Calculated properties

Within RPBE, Cu(110) under 1.5% of biaxial tension is found to have a vacuum work function of 4.2 eV.

Within GGA-PBEsol, the (553) facet of nickel silicide (NiSi2) (fluorite structure, unreconstructed, terrace ending in a whole Si-Ni-Si layer, vicinal to (111), third lowest-energy edge termination in PBEsol at midway chemical potentials, whose least coordinated atom is Si with 4 neighbours, with 1 more Si atom per period than the crystal and its terraces would have) (remark: not checked against measurements) is found to have a vacuum work function of 4.8 eV.

Ir(111) with 1/4 ML of substitutional Ga in the topmost layer was studied in r2SCAN+rVV10 (remark: the added element's arrangement is assumed), where its vacuum work function equals 5.3 eV.

Within GGA-PBEsol, the (375) facet of cubic titanium nitride (TiN) (Fm-3m) (unreconstructed, vicinal to N-ended (111), second lowest-energy edge termination in PBEsol at midway chemical potentials, whose least coordinated atom is N with 2 neighbours, stoichiometric) (remark: not checked against measurements) is found to have a vacuum work function of 6.3 eV. Experiment gives TiN (Fm-3m) a work function of 3.75 eV.

a pseudomorphic monolayer of Pd on Mo(110) was studied in r2SCAN+rVV10 (remark: the added element's arrangement is assumed), where its vacuum work function equals 4.5 eV.